First-principles data

ordered Hf0.5Zr0.5O2 in Pc, silicon incorporated on the hafnium sublattice, an ordered alloy, in its lowest form at each charge; DFT (r2SCAN) (remark: the supercell may bias an open shell's anisotropy; not checked against measurements); linear strain dependence of the formation energy under in-plane biaxial tension on (001), defect charge -1, Fermi level pinned at the valence band edge: -62 meV/%; rate of change of formation energy with axial tensile strain, stress applied along [100] only, charge -1, electron chemical potential at the valence band maximum: 0 meV/%
IGZO (InGaZnO4) in P2/m, rhenium incorporated on the gallium sublattice, with its cations ordered, in its lowest form at each charge; DFT (r2SCAN) (remark: the supercell may bias an open shell's anisotropy; not checked against measurements); linear strain dependence of the formation energy under in-plane biaxial tension on (001), defect charge +3, Fermi level pinned at the valence band edge: 68 meV/%; rate of change of formation energy with axial tensile strain, stress applied along [100] only, charge +3, electron chemical potential at the valence band maximum: 1 meV/%
beta-silicon nitride, osmium incorporated on the silicon sublattice, in its lowest form at each charge; DFT (r2SCAN) (remark: the supercell may bias an open shell's anisotropy; not checked against measurements); linear strain dependence of the formation energy under in-plane biaxial tension on (001), defect charge +1, Fermi level pinned at the valence band edge: -134 meV/%; strain sensitivity of the defect formation energy under [100] uniaxial tensile stress, signed minimum over orientations (q = +1, Fermi level at VBM): -84 meV/%; max ∂E_form/∂ε for [100] uniaxial stress, tension positive, maximum taken over orientations, charge state q = +1, εF = VBM: 18 meV/%
α-quartz silica, phosphorus incorporated on the oxygen sublattice, in its lowest form at each charge; hybrid DFT (HSE06) (remark: the supercell may bias an open shell's anisotropy; not checked against measurements); slope of the defect formation energy versus biaxial strain in the (001) plane (tensile positive) for charge state 0: -94 meV/%; strain sensitivity of the defect formation energy under [100] uniaxial tensile stress, signed minimum over orientations (q = 0): -77 meV/%; strain sensitivity of the defect formation energy under [100] uniaxial tensile stress, signed maximum over orientations (q = 0): -27 meV/%